monoclinic YLuTa2O8 (No. 5), +2.4% biaxial strain in the (001) plane, other dimensions held | HSE06@PBE | calculated smallest direct gap 6.228 eV